First-principles data

| formula | case | method | remark | result |
|---|---|---|---|---|
| substitutional S at the Ni site 0.2 Å below the Al/Ni-terminated NiAl(110) surface | off-site relaxation of S | RPBE on rescaled rev-vdW-DF2 geometries | the same calculation in rev-vdW-DF2 missed its lab check on pure metals | substitutional formation energy (S from H2S(g) − H2(g), Ni to ferromagnetic solid Ni) -0.28 eV; ΔE_seg (this site minus the equivalent site at 4.2 Å depth) -3.17 eV |
| Al-terminated Al3Ti(110) slab with P substituted at one Al site 4.0 Å below the surface | - | BEEF-vdW on rescaled rev-vdW-DF2 geometries | the same calculation in rev-vdW-DF2 missed its lab check on pure metals | E_form(P_Al) with respect to PH3(g) − 3/2 H2(g) and solid Al -0.76 eV |
| F replacing one Si atom at a depth of 3.5 Å in Ni-terminated δ-Ni2Si(100) | unit cell with b < a < c | r2SCAN+rVV10 on rescaled rev-vdW-DF2 geometries | the same calculation in rev-vdW-DF2 missed its lab check on pure metals; the clean slab may be magnetic | E_f(F_Si) vs. HF(g) − 0.5 H2(g) and solid Si 4.05 eV |
| Mo/Si-terminated tetragonal MoSi2(110) with one Si atom 4.5 Å below the surface replaced by Zn | - | BEEF-vdW on rescaled rev-vdW-DF2 geometries | the same calculation in rev-vdW-DF2 missed its lab check on pure metals | E_sub (Zn replacing Si, solid Zn and Si as references) 1.26 eV |
| substitutional Mo at a top-layer Al site of the Al-terminated Al3Ta(110) surface | - | r2SCAN+rVV10 on rescaled rev-vdW-DF2 geometries | the same calculation in rev-vdW-DF2 missed its lab check on pure metals | E_sub (Mo replacing Al, solid Mo and Al as references) 2.28 eV; ΔE_seg (this site minus the equivalent site at 5.3 Å depth) 0.48 eV |
| Si substituting for Ta in amorphous Ta50N32O18 | avg. over sites | RPBE on r2SCAN geometries | not checked against measurements; a learned potential made the glass | substitution energy relative to bulk Si and bulk Ta 1.23 eV |
| single P dopant replacing a host atom 4.5 Å under the Ti(0001) surface | - | BEEF-vdW on rescaled rev-vdW-DF2 geometries | the same calculation in rev-vdW-DF2 missed its lab check on pure metals; magnetic, but relaxed without spin | E_form(P_Ti) with respect to PH3(g) − 3/2 H2(g) and solid Ti -2.05 eV |
| Ag in place of one Rh atom 4.0 Å below the Rh(110) surface | - | BEEF-vdW on rescaled rev-vdW-DF2 geometries | the same calculation in rev-vdW-DF2 missed its lab check on pure metals | E_sub (Ag replacing Rh, solid Ag and Rh as references) 1.04 eV; ΔE_seg (this site minus the equivalent site at 5.2 Å depth) -0.05 eV |
| Nb substituting for W in amorphous W2N | avg. over sites | PBEsol on r2SCAN geometries | not checked against measurements; a learned potential made the glass | substitution energy relative to bulk Nb and bulk W -0.57 eV |
| CoAl(110) slab with one Ru atom substituted at the Al site 4.1 Å below its Al/Co-terminated surface | - | rev-vdW-DF2 | this method missed its lab check on pure metals; magnetic, but relaxed without spin | E_sub (Ru replacing Al, solid Ru and Al as references) 2.63 eV |
| I in place of one Ti atom in the top plane of the Si/Ti-terminated C54-TiSi2(131) surface | axes a < b < c, I relaxes off the site | rev-vdW-DF2 | this method missed its lab check on pure metals; metastable, as the impurity lies lower away from the site | E_f(I_Ti) vs. HI(g) − 0.5 H2(g) and solid Ti 0.04 eV |
| Al in place of one Ti atom 1.3 Å below the Al-terminated γ-TiAl(110) surface | Miller indices refer to the four-atom cell | BEEF-vdW on rescaled rev-vdW-DF2 geometries | the same calculation in rev-vdW-DF2 missed its lab check on pure metals | E_sub (Al replacing Ti, solid Al and Ti as references) -0.07 eV; ΔE_seg (this site minus the equivalent site at 4.2 Å depth) -0.17 eV |
| Ir substituting for W in amorphous Ta40W35Si25 | avg. over sites | DFT-r2SCAN | not checked against measurements; a learned potential made the glass; only 2 sites gave a value | substitution energy relative to bulk Ir and bulk W -1.27 eV |
| Mg substituting for one Al atom in the top layer of Al/Rh-terminated RhAl(110) | - | BEEF-vdW on rescaled rev-vdW-DF2 geometries | the same calculation in rev-vdW-DF2 missed its lab check on pure metals | E_sub (Mg replacing Al, solid Mg and Al as references) 0.43 eV; ΔE_seg (this site minus the equivalent site at 4.3 Å depth) -0.31 eV |
| Mo in place of one Ni atom 0.3 Å below the Ni/Si-terminated NiSi(111) surface | axes b < a < c, Mo relaxes off the site | rev-vdW-DF2 | this method missed its lab check on pure metals | formation energy of substitutional Mo on the Ni site, referenced to solid Mo and ferromagnetic solid Ni 1.37 eV; ΔE_seg (this site minus the equivalent site at 4.0 Å depth) -0.05 eV |
| Si-terminated PtSi(011) with one Pt atom 4.0 Å below the surface replaced by As | unit cell with b < a < c | BEEF-vdW on rescaled rev-vdW-DF2 geometries | the same calculation in rev-vdW-DF2 missed its lab check on pure metals | E_form(As_Pt) with respect to AsH3(g) − 3/2 H2(g) and solid Pt 2.38 eV |